Simulation summary

[r2SCAN] O vacancy with extra H near the As-terminated In0.5Ga0.5As(001)/Al2O3 interface, 5.2 Å into the amorphous Al2O3 from interface 1, the upper As-terminated (001) face of In0.5Ga0.5As against Al2O3 (remark: one site in one model; a lower structure may be missing; not checked against measurements): E_bind(H) referenced to H interstitial 5.0 Å deep in a-Al2O3, E_F = E_V of In0.5Ga0.5As, positive for binding = 0.75 eV, energy gained by binding H, relative to interstitial H 5.0 Å into a-Al2O3, for E_F at the centre of the In0.5Ga0.5As gap = 0.75 eV, E_b (>0 bound) vs. interstitial H at 5.0 Å in a-Al2O3, E_F = E_CBM(In0.5Ga0.5As) = 0.75 eV